Computed values

Compound & Space group & Theory & Result \\
\hline
Ni2PdSe6 & C2/m, monoclinic & r2SCAN+rVV10 & zz component of the Ni electric-field-gradient tensor in its principal axis system 0.70 ×10²¹ V/m²; asymmetry parameter of the electric field gradient at Ni 0.51; magnitude of the Ni quadrupole coupling constant 2.76 MHz; highest ν_NQR(Ni) 1.44 MHz \\
VBi & Pmma, orthorhombic & r2SCAN with spin–orbit coupling & magnetocrystalline anisotropy coefficient 1.34 MJ/m³; magnetocrystalline anisotropy energy 0.38 meV per magnetic atom \\
half-Heusler YPtBi & - & r2SCAN+rVV10 & ε1 at 633 nm 17; ε2 at 633 nm 20 \\
ThPt2 & I4/mmm, tetragonal & r2SCAN & avg. Bader charge (Th) 1.96 e; avg. Bader charge (Pt) -0.98 e \\
K5AtCl4 & R-3m, rhombohedral & r2SCAN+rVV10 & density of states effective mass for electrons 0.41 m_e; CB effective density of states at room temperature 6.5e+18 cm^-3; energy difference between the first and second conduction bands 0.43 eV; mh* 1.8 m_e; density of states effective mass of holes 3.1 m_e; Nv at room temperature 1.3e+20 cm^-3 \\
ZrRhZn4 & F-43m, cubic & r2SCAN & mean atomic volume 14.7 Å3/atom \\
Ta4InAlC2 & P-6m2, hexagonal & r2SCAN & reflectivity at 450 nm 44 %; reflectivity at 550 nm 41 %; reflectivity at 633 nm 47 %; reflectivity at 650 nm 49 % \\
YCo3Ni2 & P6/mmm, hexagonal & r2SCAN & reflectivity at 450 nm 60 %; reflectivity at 550 nm 61 %; reflectivity at 633 nm 61 %; reflectivity at 650 nm 61 % \\